We ran PBE on the (100) surface of Au3Bi [Pmmn, orthorhombic] (9.1 Å thin film) and found that its mean density of states in a window of roughly ±0.2 eV centred on EF is 0.369 states/eV per atom.

When the (010) surface of GaAlAsP [Cm, monoclinic] (5.9 Å thin film) is calculated with PBEsol, the specific surface energy is 0.9 J/m^2.

We ran rev-vdW-DF2 on MoSi2-type Hf2Cu (-0.8% biaxial strain in the (001) plane) and found that its mean density of states in a window of roughly ±0.4 eV centred on EF is 0.563 states/eV per atom.

We ran HSE06 on the (11-20) surface of ordered In0.5Al0.5P [P3m1, trigonal] (4.0 Å thin film) and found that its ionization energy is 6.2 eV.

When InGa3P2Sb2 [Cm, monoclinic] is calculated with PBEsol, the transverse elastic wave velocity in the polycrystal is 2.612 km/s and the θD^el is 294.1 K.

When the (11-20) surface of alpha-silver aluminum oxide (4.4 Å thin film) is calculated with HSE06@PBE, the calculated minimum direct band gap is 2.781 eV.

We ran PBEsol on the (100) surface of MnP-type palladium monosilicide [Pnma, orthorhombic] (8.3 Å thin film) and found that its mean NN distance is 2.401 Å, its vertical distance between the film's topmost and bottommost nuclei is 7.260 Å and its smallest interatomic separation is 2.360 Å.

We ran PBE on the (110) surface of Co2FeAl [P4/mmm] (4.0 Å film) and found that its net magnetization is 1.3 μB/atom.